Simulation summary

[MS2] sodium strontium phosphide (NaSrP) (R-3m) (remark: doubtful: it includes the strain energy of another functional's geometry): energy of formation = -0.84 eV per atom
[mBEEF] Cd6S2Se3Te (P3m1) (remark: doubtful: it includes the strain energy of another functional's geometry): energy of formation = -0.67 eV per atom
[PET-OMAD-S (machine-learned potential)] Zn2AlPN4 (I-4): energy of formation = -0.80 eV per atom
[PET-OMAD-S (machine-learned potential)] Ca2Au3Ga intermetallic (Pmm2): energy of formation = -0.68 eV per atom